Computed values

rhombohedral SnAlLi5Ag in R3m, No. 160, neutral Ag antisite on the Sn site (Ag(Sn)), 32-atom cell, from the pure elements by PW91 (remark: doubtful: it includes the strain energy of another functional's geometry) => formation energy E_f 0.65 eV